Formula; Space group; Case; Functional; Surface energy [J/m2]
zinc indium aluminum sulfide (Zn4InAl5S12); P1; (01-1) surface plane; DFT-r2SCAN; 0.56